First-principles data

one Na atom on free-standing monolayer 1T-SnS2 with two S vacancies, one in each face and as close as they can be, where it lands by r2SCAN+rVV10 => Bader charge of Na 0.90 e, Hirshfeld moment of Na 0.01 μB, net spin moment 1 μB, shortest Na-S distance 2.74 Å
added sodium atom in amorphous SiO$_{2}$ of normal density made by bond switching, for q = +1, averaged over cells with only the lowest-energy site of each counted by r2SCAN (remark: the glass is a bond-switching model) => Bader charge of Na 0.93 e, net spin moment 0 μB
one excess Na atom in hydrogenated a-SiCN at 39 at.% H, total charge +1, sample mean over the set of cells by r2SCAN (remark: the glass is a bond-switching model) => Bader charge of Na (at the transition state of migration) 0.91 e, net spin moment (at the transition state of migration) 0 μB, distance from Na to its nearest atom (at the transition state of migration) 2.29 Å, strain energy of the glass (at the transition state of migration) 0.38 eV
indium nitride (InN) (P6$_{3}$mc, No. 186), (0001) intrinsic stacking fault of type I1 with an Na interstitial, q = +1 by r2SCAN => Bader charge of Na (on the lowest site in the fault) 0.78 e, distance from Na to its nearest atom (on the lowest site in the fault) 2.162 Å, Bader charge of Na (far from the fault) 0.80 e, distance from Na to its nearest atom (far from the fault) 2.282 Å
interstitially incorporated Na in amorphous TiO$_{2}$, total charge +1, sample mean over the set of cells by r2SCAN (remark: a learned potential made the glass) => Bader charge of Na (at the transition state of migration) 0.86 e, net spin moment (at the transition state of migration) 0 μB, distance from Na to its nearest atom (at the transition state of migration) 2.01 Å, strain energy of the glass (at the transition state of migration) 1.40 eV
gallium antimonide (GaSb) (F$\bar{4}$3m, No. 216), Na interstitial at the (111) intrinsic stacking fault, q = +1 by r2SCAN => Bader charge of Na (on the lowest site in the fault) 0.82 e, distance from Na to its nearest atom (on the lowest site in the fault) 2.895 Å, Bader charge of Na (far from the fault) 0.80 e, distance from Na to its nearest atom (far from the fault) 2.798 Å
interstitially incorporated Na in amorphous Zn$_{2}$SiO$_{4}$, total charge +1, sample mean over the set of cells by r2SCAN (remark: a learned potential made the glass) => Bader charge of Na (at the start of migration) 0.89 e, net spin moment (at the start of migration) 0 μB, distance from Na to its nearest atom (at the start of migration) 2.23 Å, strain energy of the glass (at the start of migration) 0.18 eV
zinc oxide (ZnO) (P6$_{3}$mc, No. 186), Na substituting for Zn at a prismatic stacking fault (PSF) on (11$\bar{2}$0), 1/2[1$\bar{1}$01] shift, net charge -1 in units of the elementary charge by r2SCAN => Bader charge of Na (on the site nearest the fault plane) 0.86 e, distance from Na to its nearest atom (on the site nearest the fault plane) 2.157 Å, Bader charge of Na (far from the fault) 0.86 e, distance from Na to its nearest atom (far from the fault) 2.184 Å
an extra Na atom in amorphous Al2SiO5, charge +1, mean over cells' lowest sites by r2SCAN (remark: a learned potential made the glass) => Bader charge of Na 0.90 e, net spin moment 0 μB
an extra Na atom in amorphous Cu50Ta50, relaxed from the largest voids, mean over sites by r2SCAN (remark: a learned potential made the glass) => Bader charge of Na (at rest) 0.73 e, Bader volume of Na (at rest) 7.0 Å³, magnetic moment of Na (at rest) 0.0 μB, distance from Na to its nearest atom (at rest) 2.48 Å
hafnium nitride (HfN) (Fm$\bar{3}$m, No. 225), Na substituting for Hf by r2SCAN => Bader charge of Na 0.82 e, magnetic moment of Na 0.0 μB, relaxation volume 0.2 Å³, shortest Na-N distance 2.33 Å
single Na adatom on suspended graphene containing a divacancy with its 4 edge atoms alternately replaced by N and O, in its adsorbed configuration by r2SCAN+rVV10 => Bader charge of Na 0.90 e, Hirshfeld moment of Na 0.00 μB, net spin moment 0 μB, shortest Na-N distance 2.26 Å, shortest Na-O distance 2.28 Å
zirconium nitride (ZrN) (Fm$\bar{3}$m, No. 225), Na$_\text{i}$ migration by r2SCAN => Bader charge of Na (in the lowest state) 0.73 e, magnetic moment of Na (in the lowest state) 0.0 μB, relaxation volume (in the lowest state) 16.2 Å³, shortest Na-N distance (in the lowest state) 2.08 Å, shortest Na-Zr distance (in the lowest state) 2.33 Å
an extra Na atom in amorphous Ti42C17N41, relaxed from the largest voids, mean over sites by r2SCAN (remark: a learned potential made the glass) => Bader charge of Na (at rest) 0.82 e, Bader volume of Na (at rest) 7.3 Å³, magnetic moment of Na (at rest) 0.0 μB, distance from Na to its nearest atom (at rest) 2.24 Å
titanium nitride (TiN) (Fm$\bar{3}$m, No. 225), vacancy-mediated Na diffusion, substituting for Ti, as a complex with a vacant Ti site by r2SCAN => Bader charge of Na (at the transition state) 0.80 e, magnetic moment of Na (at the transition state) 0.0 μB, relaxation volume (at the transition state) 4.9 Å³, shortest Na-N distance (at the transition state) 2.12 Å, shortest Na-Ti distance (at the transition state) 2.33 Å
Ta-site Na in amorphous Ta$_{50}$N$_{32}$O$_{18}$, sample mean, one value per site by r2SCAN (remark: a learned potential made the glass) => Bader charge of Na 0.80 e, Bader volume of Na 6.6 Å³, magnetic moment of Na 0.0 μB, distance from Na to its nearest atom 2.16 Å